Computed values

Ti4S3O3 (space group C2) by GGA-PBEsol (remark: doubtful: the cell and its end members may not have kept one structure) => ΔE_mix vs. Immm Ti2O3 and Immm Ti2S3 164.0 meV per atom